BSE on r²SCAN run on BaSnF₆ (barium hexafluorostannate) (space group #148) finished: linear dichroism of the F K edge = 0.70 Mb, depth of the F K edge's first peak under the conduction band by the Bethe-Salpeter equation = 3.1 eV
BSE on r²SCAN run on Rb₂OsO₂F₄ (space group #139) finished: linear dichroism of the F K edge = 2.39 Mb, depth of the F K edge's first peak under the conduction band by the Bethe-Salpeter equation = 2.3 eV
BSE on r²SCAN run on BaSr₁₁Al₄O₁₆F₄ (space group #89) finished: linear dichroism of the F K edge = 2.30 Mb, depth of the F K edge's first peak under the conduction band by the Bethe-Salpeter equation = 0.4 eV
BSE on r²SCAN run on cubic molybdenum hexafluoride (space group #229) finished: linear dichroism of the F K edge = 0.00 Mb, depth of the F K edge's first peak under the conduction band by the Bethe-Salpeter equation = 5.4 eV
BSE on r²SCAN run on InF₃ (indium(III) fluoride) (space group #167) finished: linear dichroism of the F K edge = 0.31 Mb, depth of the F K edge's first peak under the conduction band by the Bethe-Salpeter equation = 0.8 eV
BSE on r²SCAN run on AsF5 (space group P63/mmc) finished: linear dichroism of the F K edge = 3.84 Mb, depth of the F K edge's first peak under the conduction band by the Bethe-Salpeter equation = 5.2 eV
BSE on r²SCAN run on Li₂B₃O₄F₃ (space group #19) finished: linear dichroism of the F K edge = 2.08 Mb, depth of the F K edge's first peak under the conduction band by the Bethe-Salpeter equation = -0.6 eV
BSE on r²SCAN run on rhombohedral gallium trifluoride finished: linear dichroism of the F K edge = 0.33 Mb, depth of the F K edge's first peak under the conduction band by the Bethe-Salpeter equation = 0.9 eV
BSE on r²SCAN run on CaIn₂F₈ (space group #12) finished: linear dichroism of the F K edge = 2.25 Mb, depth of the F K edge's first peak under the conduction band by the Bethe-Salpeter equation = 1.3 eV
BSE on r²SCAN run on SrHF₃ (space group #62) finished: linear dichroism of the F K edge = 1.83 Mb, depth of the F K edge's first peak under the conduction band by the Bethe-Salpeter equation = 2.4 eV
BSE on r²SCAN run on NaHgF₃ (space group #161) finished: linear dichroism of the F K edge = 0.56 Mb, depth of the F K edge's first peak under the conduction band by the Bethe-Salpeter equation = 0.7 eV
BSE on r²SCAN run on Na2LiAlF6 (space group P21/c) finished: linear dichroism of the F K edge = 0.60 Mb, depth of the F K edge's first peak under the conduction band by the Bethe-Salpeter equation = 0.7 eV
BSE on r²SCAN run on cubic perovskite rubidium magnesium fluoride finished: linear dichroism of the F K edge = 0.00 Mb, depth of the F K edge's first peak under the conduction band by the Bethe-Salpeter equation = 0.4 eV
BSE on r²SCAN run on Cs₂AgGaF₆ (space group #166) finished: linear dichroism of the F K edge = 1.10 Mb, depth of the F K edge's first peak under the conduction band by the Bethe-Salpeter equation = 0.5 eV
BSE on r²SCAN run on K₂PdF₄ (potassium tetrafluoropalladate(II)) (space group #12) finished: linear dichroism of the F K edge = 2.02 Mb, depth of the F K edge's first peak under the conduction band by the Bethe-Salpeter equation = 4.3 eV